Within AM05, Hg substituting for In in Cu2InAlO4 [R-3m] (1 in 4) (remark: doubtful: it includes the strain energy of another functional's geometry) is found to have a substitution energy of 3.35 eV.
A 2D form of trigonal MoSeTe [No. 164] (3-layer) was studied in PET-OMat-S+D3(BJ) (machine-learned potential), where its cleavage energy equals 0.58 J/m².
Within MACE-MPA-0 (machine-learned potential), rhombohedral CdMgZn₄O₆ [No. 146] is found to have a shear modulus (Hill average) of 33.74 GPa, a Young's modulus (Hill average) of 92.13 GPa, an elastic constant C11 of 162.0 GPa, an elastic constant C12 of 96.07 GPa, an elastic constant C13 of 84.45 GPa and an elastic constant C33 of 170.5 GPa.
Within PBE+D3(BJ), a 2D form of monoclinic Bi₃SbTe₆ [No. 8] (thickness 1 layer) is found to have a mean distance to the nearest neighbour of 3.055 Å, a height between the outermost atoms of 7.556 Å, a lattice constant a of 4.319 Å and a lattice constant b of 7.494 Å.
Fe substituting for Pt in BaPtSi3 [I4mm] (1 in 5) was studied in SevenNet-0 (machine-learned potential), where its substitution energy equals 1.48 eV.
cubic Mn₃MgC [No. 221] was studied in DFT-r2SCAN, where its density of states within about 0.4 eV of the Fermi level equals 0.463 states/eV per atom, its spin polarisation near the Fermi level equals -20.16 % and its largest spin moment on one atom equals 3.444 μB.
Within PBE+U, the 2-manganese tetraphosphide(010) surface (film 10.8 angstroms in thickness) (remark: doubtful) is found to have a work function of 5.32 eV.
Te substituting for Cl (Te_{Cl}) (next to 6 K) in monoclinic CsK₅Cl₆ [No. 12] (x_Te = 5.56%) was studied in DFT-PBE (remark: doubtful), where its net spin moment of the cell equals 1 μB and its largest spin moment on one atom equals 0.349 μB.
Within PBE+D3(BJ), a neutral Sn antisite on the Se site (Sn_{Se}) (site 5 of 6) in trigonal HfSnPtSe₆ [No. 156] (36 atoms per supercell) (remark: doubtful: the moment doesn't fit the electron count, so bands are partly filled on this k-mesh) is found to have a net spin moment of the cell of 0.604 μB and a largest spin moment on one atom of 0.026 μB.
LiZnSb [F-43m] was studied in PET-MAD-S 1.6 (machine-learned potential), where its shear modulus (Hill average) equals 30.36 GPa, its Young's modulus (Hill average) equals 73.88 GPa, its elastic constant C11 equals 73.70 GPa, its elastic constant C12 equals 28.34 GPa, its elastic constant C44 equals 36.90 GPa and its Poisson's ratio (Hill average) equals 0.217.
Within DFT-r2SCAN, ZrNbO4 [P-4m2] (remark: doubtful) is found to have a density of states within about 0.4 eV of the Fermi level of 0.503 states/eV per atom.
Within PBE+D3(BJ), the trigonal Mg₂ZnO₃(101̄0) surface [No. 164] (film 7.8 angstroms in thickness) (remark: doubtful: the gap is so narrow that the bands may be crossed or inverted) is found to have a calculated smallest direct gap of 0.042 eV.
In substituting for Mg (In_{Mg}) in rhombohedral MgSc₄CdAl₂ [No. 166] (substitution level 1/4) was studied in DFT (LDA), where its substitution energy equals -0.81 eV.
HfTaS2Se2 [Pm] was studied in PBE+D3(BJ), where its density of states within about 0.2 eV of the Fermi level equals 0.344 states/eV per atom.
Sn substituting for Sb (Sn_{Sb}) in hexagonal Ca₄Sb₂Se [No. 187] (x_Sn = 12.5%) was studied in HSE06@PBE (remark: doubtful), where its calculated widest gap near the Fermi level equals 0.757 eV.
A sheet of Hf2ZrSeS5 was studied in DFT-PBE, where its ionization potential equals 6.37 eV.